Calculations on an F atom (bonded to 2 Al of the surface) of reacted SnF4 (split into F3HOSn (with OH from the slab, on O) and F (on Al)) on (0001)-oriented α-Al2O3 with its surface hydroxylated to 15.3 bridging OH per nm² (θ = 0.73 nm⁻²) with r2SCAN ΔSCF on r2SCAN+rVV10 geometries (remark: not checked against measurements; other products may be lower) yield a ΔBE(F 1s) vs. F bonded to Sn in SnF4(g) of -3.42 eV, a F 1s initial-state shift vs. Sn-bound F in SnF4(g) of -2.56 eV and a final-state effect on the F 1s core-electron binding energy shift from F bonded to Sn in gaseous SnF4 of -0.86 eV.
With r2SCAN ΔSCF on r2SCAN+rVV10 geometries, we obtain for an F atom (in F5Mo; bonded to Mo, and to Hf of the surface; one of 2 alike) of the adsorbed product of the step MoF6 → MoF5* + F* on bare (-111) surface of monoclinic HfO2 (θ = 0.76 nm⁻²) (remark: not checked against measurements; the product may have lower forms) a ΔBE(F 1s) vs. F bonded to Mo in MoF6(g) of -2.92 eV, a F 1s initial-state shift vs. Mo-bound F in MoF6(g) of -1.93 eV and a final-state effect on the F 1s core-electron binding energy shift from F bonded to Mo in gaseous MoF6 of -0.99 eV.